Simulation summary

Be1 C1 N2 [I-42d] was studied in r2SCAN (remark: signs depend on the cell's orientation), where its electronic contribution to the electro-optic coefficient r41 equals -0.06 pm/V and its electronic contribution to the electro-optic coefficient r63 equals -0.10 pm/V.